Compound, Symmetry, Method, Remark, Compression modulus [GPa]
MnCo3Ga2, Cmmm, r²SCAN, doubtful, 168
trigonal CdSe4Te2Zn5, No. 157, GGA-PBEsol, -, 57
monoclinic Cu2Ir3RhSc6, No. 8, SevenNet-0 (machine-learned potential), -, 124
hexagonal C2N5Nb6Ta, No. 187, SevenNet-0 (machine-learned potential), -, 284
RuAl6Si2, P-62m, GGA-PBEsol, -, 107
tetragonal Co5Ga4Ge, No. 123, GGA-PBEsol, -, 194
Cd8Se3STe4, Pm, Stillinger-Weber (force field), -, 48
orthorhombic Co2NiPd3Ti6, No. 65, GGA-PBEsol, -, 179